1. La3PdZn2 (space group P4/mmm): r2SCAN bare Drude plasma energy 3.84 eV, minimum Drude plasma frequency over polarization directions 2.79 eV, first (lowest) plasmon energy 11.38 eV, LSPR quality factor −ε′/ε″ (λ = 633 nm) 0.24, absorptance averaged over the solar spectrum in the opaque limit 39 %, visible light transmission (VLT) through a 10 nm film 25 %
2. ZrW6Mo (space group No. 123): r2SCAN stiffness coefficient c11 431 GPa, stiffness coefficient c12 219 GPa, stiffness coefficient c13 174 GPa, stiffness coefficient c33 460 GPa, stiffness coefficient c44 111 GPa, stiffness coefficient c66 142 GPa
3. BiMn2PaO8 (space group No. 119): r2SCAN+U Mn–O nearest-neighbor distance 1.77 angstrom, Pa–O nearest-neighbor distance 2.27 angstrom, Bi–O nearest-neighbor distance 2.34 angstrom
4. HfRh3Al2 (space group P4/mmm): r2SCAN product of resistivity and electron mean free path along the least favourable axis 15.8 ×10⁻¹⁶ Ω m²
5. LaInF6 (space group No. 225): r2SCAN bulk modulus 76 GPa
6. PdCu4Ga (space group No. 164): r2SCAN product of resistivity and electron mean free path along the least favourable axis 8.81 ×10⁻¹⁶ Ω m²
7. Cs2Yb2BiAs (space group No. 99): r2SCAN+rVV10 calculated Eg 0.13 eV
8. RbNaN4 (space group No. 141): r2SCAN product of resistivity and electron mean free path along the least favourable axis 100 ×10⁻¹⁶ Ω m², degree of transport spin polarisation 4 %
9. FeNi2 (space group No. 141): r2SCAN mean Bader effective charge QB of Fe 0.42 e, mean Bader effective charge QB of Ni -0.21 e
10. Pd15Ga4Bi (space group P4/mmm): r2SCAN Pd–Ga nearest-neighbor distance 2.71 angstrom, shortest Pd–Pd distance 2.73 angstrom, Pd–Bi nearest-neighbor distance 2.80 angstrom
11. AgAl2OCl5 (space group No. 61): r2SCAN Ag 4d orbital occupancy per atom 9.9, occupied Ag 4d band center relative to the valence band maximum -1.38 eV, Al 3p orbital occupancy per atom 0.8, occupied Al 3p band center relative to the valence band maximum -3.76 eV, O 2p orbital occupancy per atom 5.2, occupied O 2p band center relative to the valence band maximum -4.54 eV
12. Ca8Zn2Ga (space group No. 12): r2SCAN bulk modulus 25 GPa
13. Sr8Ir2In (space group No. 12): r2SCAN (remark: elastically unstable) stiffness coefficient c11 46.9 GPa, stiffness coefficient c12 17.6 GPa, stiffness coefficient c13 17.7 GPa, stiffness coefficient c22 54.1 GPa, stiffness coefficient c23 13.7 GPa, stiffness coefficient c33 38.6 GPa
14. Na3NO4 (trisodium orthonitrate) (space group No. 61): r2SCAN shifted to the HSE06 gap lowest photon energy with direct absorption coefficient α_dir ≥ 1 μm⁻¹ 6.81 eV, calculated optical absorption onset relative to Eg 0.90 eV, lowest photon energy with direct absorption coefficient α_dir ≥ 10 μm⁻¹ 7.33 eV, direct optical absorption coefficient α at λ = 589 nm 0.00 per μm, ideal solar cell efficiency for a 0.5 μm thick absorber with direct absorption only 0.0 %
15. Ni8B2As (space group No. 12): r2SCAN lightness (L*) 81, CIE 1976 a* coordinate 1, b* coordinate in CIELAB colour space 5, colour coordinate C* (CIELAB) 5
16. CsTmSiS4 (space group No. 19): r2SCAN+rVV10 electric field gradient (EFG) Vzz at cesium nuclei 7.13 ×10²¹ V/m², EFG asymmetry (Cs) 0.30, modulus of the cesium nuclear quadrupole coupling e²Qq/h 0.591 MHz, highest Cs NQR frequency 0.125 MHz, electric field gradient (EFG) Vzz at silicon nuclei -1.10 ×10²¹ V/m², EFG asymmetry (Si) 0.70
17. C10H12N2O3S (space group No. 2): r2SCAN+rVV10 N 2p orbital occupancy per atom 3.7, occupied N 2p band center relative to the valence band maximum -5.56 eV, S 3p orbital occupancy per atom 1.4, occupied S 3p band center relative to the valence band maximum -7.80 eV
18. Ba3Mg2Al7 (space group No. 166): r2SCAN bulk modulus 45 GPa
19. KTlIn2Te4 (space group No. 97): r2SCAN+rVV10 mean Bader effective charge QB of K 0.79 e, mean Bader effective charge QB of Tl 0.48 e, mean Bader effective charge QB of In 0.82 e, mean Bader effective charge QB of Te -0.73 e
20. Nb3V2Ge3 (space group No. 193): r2SCAN magnetic moment 0.05 μ_B/atom
21. RbPu3F10 (space group No. 12): r2SCAN+U ΔEf -4.01 eV per atom
22. HfMnAs2 (space group No. 164): r2SCAN electric field gradient (EFG) Vzz at hafnium nuclei -6.11 ×10²¹ V/m², EFG asymmetry (Hf) 0.00, modulus of the hafnium nuclear quadrupole coupling e²Qq/h 498 MHz, highest Hf NQR frequency 107 MHz, electric field gradient (EFG) Vzz at manganese nuclei -1.55 ×10²¹ V/m², EFG asymmetry (Mn) 0.00
23. NaCmNb4O12 (space group No. 139): r2SCAN O 2p orbital occupancy per atom 4.9, occupied O 2p band center relative to the valence band maximum -2.64 eV
24. RbFe2AuCl8 (space group No. 2): r2SCAN+U+rVV10 CBM effective mass 31.00 mₑ